Task: estimate the rev-vdW-DF2 result for the reaction Ru(tmm)(CO)3* → Ru(CH2C(CH)CH2)(CO)3* + H* on Ru(10-15) (tmm: trimethylenemethane) (remark: this method puts whole depositions too far uphill).
Answer: reaction energy (each species adsorbed separately) -0.66 eV

Task: estimate the r2SCAN-D4//ωB97X-D3(BJ) result for the reactant complex of the gas-phase ligand exchange Cu(dmap)2 + BH3 → CuH(dmap) + BH2OCH(CH2N(CH3)2)(CH3) (doublet; dmap: 1-dimethylamino-2-propoxide) (remark: not checked against measurements).
Answer: enthalpy at 298 K relative to the separated reactants -152.2 kJ/mol